DFT results

## 4H-SiC [P63mc], interstitial Cr, 4H polytype, charge +1, 1 unpaired electron, no free-carrier scattering, averaged over directions
PBEsol (partly with r2SCAN force constants) + T-matrix and Boltzmann transport results
remark: the same calculation in r2SCAN missed its lab check on dopants that give free carriers; the defect's scattering is probably a little low; leaves out scattering by the defect's spin or reorientation
phononic thermal conductivity at room temperature with 1 × 10¹⁷ defects per cubic centimeter: 425 W/m·K
κ_L at room temperature with 1 × 10¹⁸ defects/cm³: 419 W/m·K
κ_L at room temperature with 1 × 10¹⁹ defects/cm³: 373 W/m·K
k_ph (300 K, defect conc. 1e20 cm⁻³): 219 W/m·K
lattice thermal conductivity κ_L (300 K, 1e21 defects/cm³): 86.0 W/m·K

## zincite (zinc oxide), Au-on-Zn substitution, 1E20 defects/cm3 of charge +1, Au relaxes away from the ideal site, no phonon scattering by carriers, direction-averaged
r2SCAN + T-matrix and Boltzmann transport results
remark: this method missed its lab check on dopants that give free carriers; the defect's scattering is probably a little low; sensitive to a small gap between the defect's levels
LTC at room temperature with the defect modelled solely by changes in interatomic force constants: 36.3 W/m·K

## bixbyite indium oxide, Na-on-In substitution, C2 site of the In sublattice, net charge -2, 1x10^20 defects per cm^3, ignoring scattering by free electrons and holes
HSE06 (partly with r2SCAN force constants) + T-matrix and Boltzmann transport results
remark: the same calculation in r2SCAN missed its lab check on dopants that give free carriers; the change in the bonds probably reaches beyond the atoms calculated
lattice thermal conductivity at room temperature with defect scattering from the mass difference only: 12.3 W/m·K

## cubic boron arsenide, Co in an interstitial position, charge state +1, 2 unpaired electrons, free-carrier scattering neglected, defect concentration 1 × 10²⁰ cm⁻³
HSE06 (partly with r2SCAN force constants) + T-matrix and Boltzmann transport results
remark: the same calculation in r2SCAN missed its lab check on dopants that give free carriers; leaves out scattering by the defect's spin or reorientation; from a small supercell, whose images affect the defect strongly
lattice thermal conductivity κ_L at room temperature with the defect modeled as a massless force-constant perturbation: 207 W/m·K

## ZB indium phosphide, Cu in an interstitial position, defects of charge +1, ignoring scattering from mobile carriers
HSE06 (partly with r2SCAN force constants) + T-matrix and Boltzmann transport results
remark: the same calculation in r2SCAN missed its lab check on dopants that give free carriers; the defect's scattering is probably a little low; rough, as it relaxed to another structure than r2SCAN's; that move may be an artifact of one k-point
phononic thermal conductivity at room temperature with 1 × 10¹⁷ defects per cubic centimeter: 70.9 W/m·K
κ_L at room temperature with 1 × 10¹⁸ defects/cm³: 65.6 W/m·K
κ_L at room temperature with 1 × 10¹⁹ defects/cm³: 48.3 W/m·K
k_ph (300 K, defect conc. 1e20 cm⁻³): 28.1 W/m·K
lattice thermal conductivity κ_L (300 K, 1e21 defects/cm³): 14.0 W/m·K

## zinc-blende aluminum antimonide, Mg in an interstitial position, defect charge +2, concentration 1e20 cm⁻³, carrier-phonon scattering not included
PBEsol (partly with r2SCAN force constants) + T-matrix and Boltzmann transport results
remark: the same calculation in r2SCAN missed its lab check on dopants that give free carriers; the defect's scattering is probably a little low
k_L (T = 300 K, boundary scattering length 20 nm): 3.78 W/m·K
k_L (T = 300 K, boundary scattering length 100 nm): 8.13 W/m·K
k_L (T = 300 K, boundary scattering length 1000 nm): 17.0 W/m·K

## zinc-blende GaAs [F-43m], Ir on Ga's site, charge +1, 1 unpaired electron, no free-carrier scattering, 1e20 defects/cm³
HSE06 (partly with r2SCAN force constants) + T-matrix and Boltzmann transport results
remark: the same calculation in r2SCAN missed its lab check on dopants that give free carriers; the defect's scattering is probably a little low; leaves out scattering by the defect's spin or reorientation; rough, as its electronic state depends on the k-points
LTC at room temperature with the defect modelled solely by changes in interatomic force constants: 17.6 W/m·K

## monoclinic zirconia [P2_1/c, no. 14], C-on-O substitution, three-coordinate oxygen site, charge state -2, defect density 1 × 10^20 cm^-3, without electron-phonon scattering, orientationally averaged
PBEsol (partly with r2SCAN force constants) + T-matrix and Boltzmann transport results
remark: the same calculation in r2SCAN missed its lab check on dopants that give free carriers; the host's anharmonic force constants fit less well than usual
lattice thermal conductivity at room temperature with defect scattering from the mass difference only: 10.7 W/m·K

## monoclinic gallium oxide, Rh-on-Ga substitution, 1 × 10²⁰ charge-neutral defects per cm³ on octahedral gallium sites, mean over crystal directions
PBEsol (partly with r2SCAN force constants) + T-matrix and Boltzmann transport results
remark: the same calculation in r2SCAN missed its lab check
lattice thermal conductivity at room temperature with defect scattering from the mass difference only: 16.6 W/m·K
LTC at room temperature with the defect modelled solely by changes in interatomic force constants: 16.3 W/m·K

## B1 magnesium oxide, P in an interstitial position, defect charge -1, concentration 1e20 cm⁻³, carrier-phonon scattering not included
r2SCAN + T-matrix and Boltzmann transport results
remark: this method missed its lab check on dopants that give free carriers; the defect's scattering is probably a little low
lattice thermal conductivity κ_L at room temperature with the defect modeled as a massless force-constant perturbation: 30.6 W/m·K

## wurtzite aluminum nitride [P6_3mc, no. 186], Ce-on-Al substitution, charge state 0, 1 unpaired electron, defect density 1e20 cm⁻³, isotropic average
r2SCAN + T-matrix and Boltzmann transport results
remark: this method missed its lab check; leaves out scattering by the defect's spin or reorientation
k_L (T = 300 K, boundary scattering length 20 nm): 27.9 W/m·K
k_L (T = 300 K, boundary scattering length 100 nm): 54.9 W/m·K
k_L (T = 300 K, boundary scattering length 1000 nm): 78.7 W/m·K

## wurtzite beryllium oxide [P6_3mc, no. 186], B-on-O substitution, charge state -3, free-carrier scattering neglected, defect concentration 1 × 10²⁰ cm⁻³, directionally averaged
r2SCAN + T-matrix and Boltzmann transport results
remark: this method missed its lab check on dopants that give free carriers
lattice thermal conductivity at room temperature with defect scattering from the mass difference only: 331 W/m·K

## zinc-blende indium arsenide, Bi-on-As substitution, electrically neutral, 1x10^20 defects/cc
HSE06 (partly with r2SCAN force constants) + T-matrix and Boltzmann transport results
remark: the same calculation in r2SCAN missed its lab check
lattice thermal conductivity at room temperature with defect scattering from the mass difference only: 16.9 W/m·K
LTC at room temperature with the defect modelled solely by changes in interatomic force constants: 22.4 W/m·K

## zinc-blende ZnSe, F-on-Se substitution, 1E20 defects/cm3 of charge +1, F relaxes away from the ideal site, phonon scattering by carriers not included
PBEsol (partly with r2SCAN force constants) + T-matrix and Boltzmann transport results
remark: the same calculation in r2SCAN missed its lab check on dopants that give free carriers; the defect's scattering is probably a little low; rough, as a distortion around the defect is nearly unstable
k_L (T = 300 K, boundary scattering length 20 nm): 2.82 W/m·K
k_L (T = 300 K, boundary scattering length 100 nm): 4.38 W/m·K
k_L (T = 300 K, boundary scattering length 1000 nm): 6.18 W/m·K

## zinc-blende gallium antimonide, Hf-on-Ga substitution, defects of charge +1, ignoring scattering from mobile carriers
r2SCAN + T-matrix and Boltzmann transport results
remark: this method missed its lab check on dopants that give free carriers; the defect's scattering is probably a little low
phononic thermal conductivity at room temperature with 1 × 10¹⁷ defects per cubic centimeter: 36.1 W/m·K
κ_L at room temperature with 1 × 10¹⁸ defects/cm³: 34.7 W/m·K
κ_L at room temperature with 1 × 10¹⁹ defects/cm³: 27.4 W/m·K
k_ph (300 K, defect conc. 1e20 cm⁻³): 14.8 W/m·K
lattice thermal conductivity κ_L (300 K, 1e21 defects/cm³): 5.44 W/m·K

## ZnTe [F-43m], interstitial H, charge -1, no free-carrier scattering
PBEsol (partly with r2SCAN force constants) + T-matrix and Boltzmann transport results
remark: the same calculation in r2SCAN missed its lab check on dopants that give free carriers; the defect's scattering is probably a little low; rough, as an atom is too loosely held to be harmonic
phononic thermal conductivity at room temperature with 1 × 10¹⁷ defects per cubic centimeter: 21.1 W/m·K
κ_L at room temperature with 1 × 10¹⁸ defects/cm³: 19.5 W/m·K
κ_L at room temperature with 1 × 10¹⁹ defects/cm³: 15.1 W/m·K
k_ph (300 K, defect conc. 1e20 cm⁻³): 7.54 W/m·K
lattice thermal conductivity κ_L (300 K, 1e21 defects/cm³): 2.51 W/m·K

## zinc-blende GaP [F-43m], Cl on P's site, neutral, Cl relaxed off the site
HSE06 (partly with r2SCAN force constants) + T-matrix and Boltzmann transport results
remark: the same calculation in r2SCAN missed its lab check; rough, as it's largely extrapolated to long waves; rough, as an atom is too loosely held to be harmonic
lattice thermal conductivity κ_L (300 K, 1e21 defects/cm³): 8.57 W/m·K

## zinc-blende Ge0.5Si0.5 [F-43m, no. 216], Rh-on-Si substitution, modeled as ordered, uncharged defects at 1E20/cm³, 1 unpaired e⁻ each
r2SCAN + T-matrix and Boltzmann transport results
remark: this method missed its lab check; leaves out scattering by the defect's spin or reorientation; rough, as its electronic state depends on the k-points; the real, disordered material conducts heat much less well
k_L (T = 300 K, boundary scattering length 20 nm): 7.17 W/m·K
k_L (T = 300 K, boundary scattering length 100 nm): 13.1 W/m·K
k_L (T = 300 K, boundary scattering length 1000 nm): 18.6 W/m·K

## β-Si3N4 [P63/m], Sr on Si's site, charge -2, Sr relaxed off the site, like an interstitial beside a vacancy, no free-carrier scattering, averaged over directions
HSE06 (partly with r2SCAN force constants) + T-matrix and Boltzmann transport results
remark: the same calculation in r2SCAN missed its lab check on dopants that give free carriers; the defect's scattering is probably a little low; rough, as it's largely extrapolated to long waves; this method makes the pure crystal's conductivity far too high
lattice thermal conductivity κ_L (300 K, 1e21 defects/cm³): 21.1 W/m·K

## C [Fd-3m], interstitial Fe, charge +2, no free-carrier scattering
HSE06 (partly with r2SCAN force constants) + T-matrix and Boltzmann transport results
remark: the same calculation in r2SCAN missed its lab check on dopants that give free carriers; rough, as it's largely extrapolated to long waves; from a small supercell, whose images affect the defect strongly
lattice thermal conductivity κ_L (300 K, 1e21 defects/cm³): 77.9 W/m·K

## ZnInGaO4 (indium gallium zinc oxide) [R3m, no. 160], Au-on-In substitution, ordered supercell, charge state 0, 1E+20 defects/cc, isotropic average
HSE06 (partly with r2SCAN force constants) + T-matrix and Boltzmann transport results
remark: the same calculation in r2SCAN missed its lab check; the real, disordered material conducts heat much less well
k_L (T = 300 K, boundary scattering length 20 nm): 5.25 W/m·K
k_L (T = 300 K, boundary scattering length 100 nm): 9.03 W/m·K
k_L (T = 300 K, boundary scattering length 1000 nm): 14.9 W/m·K

## zinc-blende BP [F-43m], interstitial C, neutral, 1e20 defects/cm³
r2SCAN + T-matrix and Boltzmann transport results
remark: this method missed its lab check
lattice thermal conductivity κ_L at room temperature with the defect modeled as a massless force-constant perturbation: 144 W/m·K

## wurtzite GaN [P63mc], interstitial Cl, charge +1, no free-carrier scattering, 1e20 defects/cm³, averaged over directions
HSE06 (partly with r2SCAN force constants) + T-matrix and Boltzmann transport results
remark: the same calculation in r2SCAN missed its lab check on dopants that give free carriers; the defect's scattering is probably a little low; rough, as a distortion around the defect is nearly unstable
lattice thermal conductivity κ_L at room temperature with the defect modeled as a massless force-constant perturbation: 62.8 W/m·K

## alpha-germanium, substitutional Sr impurity, q = -2, Sr displaced from the lattice site on relaxation, similar to a vacancy–interstitial complex, without phonon–carrier scattering
HSE06 (partly with r2SCAN force constants) + T-matrix and Boltzmann transport results
remark: the same calculation in r2SCAN missed its lab check on dopants that give free carriers; from a small supercell, whose images affect the defect strongly; rough, as an atom is too loosely held to be harmonic
phononic thermal conductivity at room temperature with 1 × 10¹⁷ defects per cubic centimeter: 66.0 W/m·K
κ_L at room temperature with 1 × 10¹⁸ defects/cm³: 62.5 W/m·K
κ_L at room temperature with 1 × 10¹⁹ defects/cm³: 46.9 W/m·K
k_ph (300 K, defect conc. 1e20 cm⁻³): 19.9 W/m·K